{"formula": "PbCu2CdTe3S", "sg": "Cm", "xc": "Boltzmann equation in r²SCAN+rVV10", "Wigner coherence term as a fraction of the total lattice thermal conductivity at 300 K (r2SCAN, Boltzmann transport) [%]": 2.70, "average frequency-normalised phonon broadening at 300 K from r2SCAN including dispersion interactions [%]": 2.4}
{"formula": "Pb3SnTe4", "sg": "R3m", "xc": "Boltzmann equation in r²SCAN+rVV10", "Wigner coherence term as a fraction of the total lattice thermal conductivity at 300 K (r2SCAN, Boltzmann transport) [%]": 9.94, "κ_lat anisotropy (most conductive over least conductive direction) at T = 300 K in r2SCAN with a dispersion correction": 1.02, "smallest principal value of the lattice thermal conductivity tensor at 300 K from r²SCAN with van der Waals interactions [W/m·K]": 1.56, "average frequency-normalised phonon broadening at 300 K from r2SCAN including dispersion interactions [%]": 5.0, "orientation-averaged phonon thermal conductivity at 300 K from r²SCAN Boltzmann transport calculations [W/m·K]": 1.57}
{"formula": "chalcopyrite CuAlS2", "sg": "I-42d", "xc": "Boltzmann equation in r²SCAN+rVV10", "Wigner coherence term as a fraction of the total lattice thermal conductivity at 300 K (r2SCAN, Boltzmann transport) [%]": 1.63, "κL,max/κL,min at 300 K (r2SCAN, BTE)": 1.06, "minimum over directions of the lattice thermal conductivity κl at 300 K from r2SCAN Boltzmann transport [W/m·K]": 7.25, "mean ratio of phonon line width to phonon frequency at 300 K (DFT-BTE, r2SCAN) [%]": 2.20, "average lattice thermal conductivity at 300 K (r2SCAN+rVV10) [W/m·K]": 7.56}
{"formula": "diopside (calcium magnesium metasilicate)", "xc": "Boltzmann equation in r²SCAN", "Wigner coherence term as a fraction of the total lattice thermal conductivity at 300 K (r2SCAN, Boltzmann transport) [%]": 7.13, "r2SCAN anisotropy ratio (max/min) of the lattice thermal conductivity κL at 300 K": 1.76, "smallest principal value of the lattice thermal conductivity tensor at 300 K calculated with the r²SCAN functional [W/m·K]": 5.95, "mean relative phonon linewidth at 300 K (r2SCAN) [%]": 1.2, "orientation-averaged phonon thermal conductivity at 300 K from r²SCAN Boltzmann transport calculations [W/m·K]": 7.74, "observed": "thermal conductivity 5.02 W/(m K) (diopside)"}
{"formula": "CsBiO2", "sg": "C2/c", "xc": "Boltzmann equation in r²SCAN", "Wigner coherence term as a fraction of the total lattice thermal conductivity at 300 K (r2SCAN, Boltzmann transport) [%]": 10.27, "κL,max/κL,min at 300 K (r2SCAN, BTE)": 3.99, "smallest principal value of the lattice thermal conductivity tensor at 300 K calculated with the r²SCAN functional [W/m·K]": 0.581, "mean ratio of phonon line width to phonon frequency at 300 K (DFT-BTE, r2SCAN) [%]": 4.72, "orientation-averaged phonon thermal conductivity at 300 K from r²SCAN Boltzmann transport calculations [W/m·K]": 1.35}
{"formula": "Ba2MgS3", "sg": "Pnma", "xc": "Boltzmann equation in r²SCAN+rVV10", "Wigner coherence term as a fraction of the total lattice thermal conductivity at 300 K (r2SCAN, Boltzmann transport) [%]": 6.01, "κL,max/κL,min at 300 K (r2SCAN, BTE)": 1.85, "smallest principal value of the lattice thermal conductivity tensor at 300 K from r²SCAN with van der Waals interactions [W/m·K]": 1.77, "mean ratio of phonon line width to phonon frequency at 300 K (DFT-BTE, r2SCAN) [%]": 1.75, "orientation-averaged phonon thermal conductivity at 300 K from r²SCAN Boltzmann transport calculations [W/m·K]": 2.42}
{"formula": "NaGe2N3", "sg": "Cmc2_1", "xc": "Boltzmann equation in r²SCAN", "Wigner coherence term as a fraction of the total lattice thermal conductivity at 300 K (r2SCAN, Boltzmann transport) [%]": 0.98, "κL,max/κL,min at 300 K (r2SCAN, BTE)": 1.31, "minimum over directions of the lattice thermal conductivity κl at 300 K from r2SCAN Boltzmann transport [W/m·K]": 25.00, "mean ratio of phonon line width to phonon frequency at 300 K (DFT-BTE, r2SCAN) [%]": 0.72, "average κL (r2SCAN, 300 K) [W/m·K]": 29.76}
{"formula": "zirconium germanate", "sg": "I4_1/a", "xc": "Boltzmann equation in r²SCAN", "Wigner coherence term as a fraction of the total lattice thermal conductivity at 300 K (r2SCAN, Boltzmann transport) [%]": 2.94, "κL,max/κL,min at 300 K (r2SCAN, BTE)": 1.59, "minimum over directions of the lattice thermal conductivity κl at 300 K from r2SCAN Boltzmann transport [W/m·K]": 9.52, "mean ratio of phonon line width to phonon frequency at 300 K (DFT-BTE, r2SCAN) [%]": 1.10, "orientation-averaged phonon thermal conductivity at 300 K from r²SCAN Boltzmann transport calculations [W/m·K]": 13.25}
{"formula": "zinc-blende gallium nitride", "sg": "F-43m", "xc": "Boltzmann equation in r²SCAN", "Wigner coherence term as a fraction of the total lattice thermal conductivity at 300 K (r2SCAN, Boltzmann transport) [%]": 1.00, "κL,max/κL,min at 300 K (r2SCAN, BTE)": 1.00, "minimum over directions of the lattice thermal conductivity κl at 300 K from r2SCAN Boltzmann transport [W/m·K]": 224.07, "mean ratio of phonon line width to phonon frequency at 300 K (DFT-BTE, r2SCAN) [%]": 0.20, "average κL (r2SCAN, 300 K) [W/m·K]": 224.07, "observed": "GaN (wurtzite, P63mc): thermal conductivity 2.2 W/(cm K) (300 K)"}
{"formula": "BiGaSe3", "sg": "P2_1/m", "xc": "Boltzmann equation in r²SCAN+rVV10", "Wigner coherence term as a fraction of the total lattice thermal conductivity at 300 K (r2SCAN, Boltzmann transport) [%]": 4.34, "κL,max/κL,min at 300 K (r2SCAN, BTE)": 7.58, "minimum over directions of the lattice thermal conductivity κl at 300 K from r2SCAN Boltzmann transport [W/m·K]": 0.55, "mean ratio of phonon line width to phonon frequency at 300 K (DFT-BTE, r2SCAN) [%]": 2.51, "orientation-averaged phonon thermal conductivity at 300 K from r²SCAN Boltzmann transport calculations [W/m·K]": 1.97}
{"formula": "TlTaSe3", "sg": "Pnma", "xc": "Boltzmann equation in r²SCAN+rVV10", "Wigner coherence term as a fraction of the total lattice thermal conductivity at 300 K (r2SCAN, Boltzmann transport) [%]": 22.49, "κL,max/κL,min at 300 K (r2SCAN, BTE)": 6.07, "minimum over directions of the lattice thermal conductivity κl at 300 K from r2SCAN Boltzmann transport [W/m·K]": 0.29, "mean ratio of phonon line width to phonon frequency at 300 K (DFT-BTE, r2SCAN) [%]": 6.53, "orientation-averaged phonon thermal conductivity at 300 K from r²SCAN Boltzmann transport calculations [W/m·K]": 0.79}
{"formula": "Gd3InO6", "sg": "R-3", "xc": "Boltzmann equation in r²SCAN", "Wigner coherence term as a fraction of the total lattice thermal conductivity at 300 K (r2SCAN, Boltzmann transport) [%]": 4.21, "mean relative phonon linewidth at 300 K (r2SCAN) [%]": 1.7}
{"formula": "orthorhombic beryllium silicon nitride", "xc": "Boltzmann equation in r²SCAN", "Wigner coherence term as a fraction of the total lattice thermal conductivity at 300 K (r2SCAN, Boltzmann transport) [%]": 0.16, "κL,max/κL,min at 300 K (r2SCAN, BTE)": 1.04, "minimum over directions of the lattice thermal conductivity κl at 300 K from r2SCAN Boltzmann transport [W/m·K]": 140.83, "mean relative phonon linewidth at 300 K (r2SCAN) [%]": 0.2, "orientation-averaged phonon thermal conductivity at 300 K from r²SCAN Boltzmann transport calculations [W/m·K]": 144.46}
{"formula": "Li2GeO3", "sg": "Cmc21", "xc": "Boltzmann equation in r²SCAN", "Wigner coherence term as a fraction of the total lattice thermal conductivity at 300 K (r2SCAN, Boltzmann transport) [%]": 3.00, "κL,max/κL,min at 300 K (r2SCAN, BTE)": 1.74, "minimum over directions of the lattice thermal conductivity κl at 300 K from r2SCAN Boltzmann transport [W/m·K]": 9.86, "mean ratio of phonon line width to phonon frequency at 300 K (DFT-BTE, r2SCAN) [%]": 1.40, "average κL (r2SCAN, 300 K) [W/m·K]": 13.0}
{"formula": "Cu2ZnSnSeS3", "sg": "Cm", "xc": "Boltzmann equation in r²SCAN", "Wigner coherence term as a fraction of the total lattice thermal conductivity at 300 K (r2SCAN, Boltzmann transport) [%]": 1.46, "r2SCAN anisotropy ratio (max/min) of the lattice thermal conductivity κL at 300 K": 1.2, "smallest principal value of the lattice thermal conductivity tensor at 300 K calculated with the r²SCAN functional [W/m·K]": 7.35, "mean relative phonon linewidth at 300 K (r2SCAN) [%]": 2.4, "orientation-averaged phonon thermal conductivity at 300 K from r²SCAN Boltzmann transport calculations [W/m·K]": 7.92}
{"formula": "Ag2CdSiTe4", "sg": "I-42m", "xc": "Boltzmann equation in r²SCAN+rVV10", "Wigner coherence term as a fraction of the total lattice thermal conductivity at 300 K (r2SCAN, Boltzmann transport) [%]": 13.47, "κL,max/κL,min at 300 K (r2SCAN, BTE)": 1.28, "minimum over directions of the lattice thermal conductivity κl at 300 K from r2SCAN Boltzmann transport [W/m·K]": 0.63, "mean ratio of phonon line width to phonon frequency at 300 K (DFT-BTE, r2SCAN) [%]": 5.38, "orientation-averaged phonon thermal conductivity at 300 K from r²SCAN Boltzmann transport calculations [W/m·K]": 0.75}
{"formula": "Ag2CdGeTe4", "sg": "I-4", "xc": "Boltzmann equation in r²SCAN", "Wigner coherence term as a fraction of the total lattice thermal conductivity at 300 K (r2SCAN, Boltzmann transport) [%]": 8.02, "κL,max/κL,min at 300 K (r2SCAN, BTE)": 1.02, "minimum over directions of the lattice thermal conductivity κl at 300 K from r2SCAN Boltzmann transport [W/m·K]": 1.09, "mean ratio of phonon line width to phonon frequency at 300 K (DFT-BTE, r2SCAN) [%]": 5.00, "orientation-averaged phonon thermal conductivity at 300 K from r²SCAN Boltzmann transport calculations [W/m·K]": 1.10, "r²SCAN κl,avg at T = 300 K and grain size d = 20 nm [W/m·K]": 0.447}
{"formula": "GdGaCl", "sg": "P-3m1", "xc": "Boltzmann equation in r²SCAN+rVV10", "Wigner coherence term as a fraction of the total lattice thermal conductivity at 300 K (r2SCAN, Boltzmann transport) [%]": 1.11, "mean ratio of phonon line width to phonon frequency at 300 K (DFT-BTE, r2SCAN) [%]": 0.94}
{"formula": "Li3AgS2", "sg": "Ibam", "xc": "Boltzmann equation in r²SCAN+rVV10", "Wigner coherence term as a fraction of the total lattice thermal conductivity at 300 K (r2SCAN, Boltzmann transport) [%]": 9.83, "κL,max/κL,min at 300 K (r2SCAN, BTE)": 1.62, "minimum over directions of the lattice thermal conductivity κl at 300 K from r2SCAN Boltzmann transport [W/m·K]": 2.17, "mean ratio of phonon line width to phonon frequency at 300 K (DFT-BTE, r2SCAN) [%]": 3.46, "average lattice thermal conductivity at 300 K (r2SCAN+rVV10) [W/m·K]": 2.76}
{"formula": "tetragonal terbium phosphate", "xc": "Boltzmann equation in r²SCAN", "Wigner coherence term as a fraction of the total lattice thermal conductivity at 300 K (r2SCAN, Boltzmann transport) [%]": 1.00, "κL,max/κL,min at 300 K (r2SCAN, BTE)": 1.35, "minimum over directions of the lattice thermal conductivity κl at 300 K from r2SCAN Boltzmann transport [W/m·K]": 14.15, "mean ratio of phonon line width to phonon frequency at 300 K (DFT-BTE, r2SCAN) [%]": 1.00, "average κL (r2SCAN, 300 K) [W/m·K]": 15.8}
{"formula": "yttrium orthovanadate", "sg": "I4_1/amd", "xc": "Boltzmann equation in r²SCAN", "Wigner coherence term as a fraction of the total lattice thermal conductivity at 300 K (r2SCAN, Boltzmann transport) [%]": 5.00, "κL,max/κL,min at 300 K (r2SCAN, BTE)": 1.41, "minimum over directions of the lattice thermal conductivity κl at 300 K from r2SCAN Boltzmann transport [W/m·K]": 8.04, "mean relative phonon linewidth at 300 K (r2SCAN) [%]": 1.9, "orientation-averaged phonon thermal conductivity at 300 K from r²SCAN Boltzmann transport calculations [W/m·K]": 9.13, "observed": "thermal conductivity 9.5 W/(m K) (single crystal, along c, undoped, approximate literature average)"}
{"formula": "La3Cu3Bi4", "sg": "I-43d", "xc": "Boltzmann equation in r²SCAN", "Wigner coherence term as a fraction of the total lattice thermal conductivity at 300 K (r2SCAN, Boltzmann transport) [%]": 9.40, "κL,max/κL,min at 300 K (r2SCAN, BTE)": 1.00, "minimum over directions of the lattice thermal conductivity κl at 300 K from r2SCAN Boltzmann transport [W/m·K]": 2.36, "mean ratio of phonon line width to phonon frequency at 300 K (DFT-BTE, r2SCAN) [%]": 1.09, "orientation-averaged phonon thermal conductivity at 300 K from r²SCAN Boltzmann transport calculations [W/m·K]": 2.36}
{"formula": "Be2Si2As3P", "sg": "C2", "xc": "Boltzmann equation in r²SCAN", "Wigner coherence term as a fraction of the total lattice thermal conductivity at 300 K (r2SCAN, Boltzmann transport) [%]": 0.05, "κL,max/κL,min at 300 K (r2SCAN, BTE)": 1.07, "minimum over directions of the lattice thermal conductivity κl at 300 K from r2SCAN Boltzmann transport [W/m·K]": 87.12, "mean relative phonon linewidth at 300 K (r2SCAN) [%]": 0.3, "orientation-averaged phonon thermal conductivity at 300 K from r²SCAN Boltzmann transport calculations [W/m·K]": 90.82}
{"formula": "hexagonal antiperovskite Ba3BiN", "xc": "Boltzmann equation in r²SCAN+rVV10", "Wigner coherence term as a fraction of the total lattice thermal conductivity at 300 K (r2SCAN, Boltzmann transport) [%]": 7.85, "κL,max/κL,min at 300 K (r2SCAN, BTE)": 3.12, "minimum over directions of the lattice thermal conductivity κl at 300 K from r2SCAN Boltzmann transport [W/m·K]": 0.89, "mean ratio of phonon line width to phonon frequency at 300 K (DFT-BTE, r2SCAN) [%]": 4.23, "orientation-averaged phonon thermal conductivity at 300 K from r²SCAN Boltzmann transport calculations [W/m·K]": 1.52}
{"formula": "BaSrCe2O6", "sg": "P21/m", "xc": "Boltzmann equation in r²SCAN", "Wigner coherence term as a fraction of the total lattice thermal conductivity at 300 K (r2SCAN, Boltzmann transport) [%]": 30.12, "κL,max/κL,min at 300 K (r2SCAN, BTE)": 1.22, "minimum over directions of the lattice thermal conductivity κl at 300 K from r2SCAN Boltzmann transport [W/m·K]": 1.44, "mean ratio of phonon line width to phonon frequency at 300 K (DFT-BTE, r2SCAN) [%]": 6.49, "average κL (r2SCAN, 300 K) [W/m·K]": 1.6}
{"formula": "Sc4C3", "sg": "I-43d", "xc": "Boltzmann equation in r²SCAN+rVV10", "Wigner coherence term as a fraction of the total lattice thermal conductivity at 300 K (r2SCAN, Boltzmann transport) [%]": 7.00, "κL,max/κL,min at 300 K (r2SCAN, BTE)": 1.00, "mean ratio of phonon line width to phonon frequency at 300 K (DFT-BTE, r2SCAN) [%]": 1.00, "average lattice thermal conductivity at 300 K (r2SCAN+rVV10) [W/m·K]": 11.32}
{"formula": "La2WN3", "sg": "Immm", "xc": "Boltzmann equation in r²SCAN", "Wigner coherence term as a fraction of the total lattice thermal conductivity at 300 K (r2SCAN, Boltzmann transport) [%]": 3.49, "mean ratio of phonon line width to phonon frequency at 300 K (DFT-BTE, r2SCAN) [%]": 3.37}
{"formula": "Ca2Ga2O5", "sg": "Pbca", "xc": "Boltzmann equation in r²SCAN", "Wigner coherence term as a fraction of the total lattice thermal conductivity at 300 K (r2SCAN, Boltzmann transport) [%]": 30.84, "mean ratio of phonon line width to phonon frequency at 300 K (DFT-BTE, r2SCAN) [%]": 3.11, "orientation-averaged phonon thermal conductivity at 300 K from r²SCAN Boltzmann transport calculations [W/m·K]": 2.64}
{"formula": "orthorhombic calcium zirconate", "xc": "Boltzmann equation in r²SCAN", "Wigner coherence term as a fraction of the total lattice thermal conductivity at 300 K (r2SCAN, Boltzmann transport) [%]": 15.55, "κL,max/κL,min at 300 K (r2SCAN, BTE)": 1.14, "minimum over directions of the lattice thermal conductivity κl at 300 K from r2SCAN Boltzmann transport [W/m·K]": 3.97, "mean ratio of phonon line width to phonon frequency at 300 K (DFT-BTE, r2SCAN) [%]": 2.83, "average κL (r2SCAN, 300 K) [W/m·K]": 4.32, "observed": "thermal conductivity 4.6 W/(m K) (commercial dielectric ceramic grade)"}
{"formula": "cadmium diarsenide", "sg": "I4_122", "xc": "Boltzmann equation in r²SCAN", "Wigner coherence term as a fraction of the total lattice thermal conductivity at 300 K (r2SCAN, Boltzmann transport) [%]": 2.63, "κL,max/κL,min at 300 K (r2SCAN, BTE)": 1.87, "minimum over directions of the lattice thermal conductivity κl at 300 K from r2SCAN Boltzmann transport [W/m·K]": 2.66, "mean ratio of phonon line width to phonon frequency at 300 K (DFT-BTE, r2SCAN) [%]": 1.96, "average κL (r2SCAN, 300 K) [W/m·K]": 3.4}
{"formula": "SrZn2O3", "sg": "Immm", "xc": "Boltzmann equation in r²SCAN", "Wigner coherence term as a fraction of the total lattice thermal conductivity at 300 K (r2SCAN, Boltzmann transport) [%]": 9.70, "κL,max/κL,min at 300 K (r2SCAN, BTE)": 1.22, "minimum over directions of the lattice thermal conductivity κl at 300 K from r2SCAN Boltzmann transport [W/m·K]": 4.11, "mean ratio of phonon line width to phonon frequency at 300 K (DFT-BTE, r2SCAN) [%]": 4.99, "orientation-averaged phonon thermal conductivity at 300 K from r²SCAN Boltzmann transport calculations [W/m·K]": 4.55, "r²SCAN κl,avg at T = 300 K and grain size d = 20 nm [W/m·K]": 2.62}
{"formula": "CuBe2GaTe4", "sg": "I-42m", "xc": "Boltzmann equation in r²SCAN+rVV10", "Wigner coherence term as a fraction of the total lattice thermal conductivity at 300 K (r2SCAN, Boltzmann transport) [%]": 0.32, "κL,max/κL,min at 300 K (r2SCAN, BTE)": 1.19, "minimum over directions of the lattice thermal conductivity κl at 300 K from r2SCAN Boltzmann transport [W/m·K]": 18.94, "average frequency-normalised phonon broadening at 300 K from r2SCAN including dispersion interactions [%]": 0.6, "orientation-averaged phonon thermal conductivity at 300 K from r²SCAN Boltzmann transport calculations [W/m·K]": 21.37}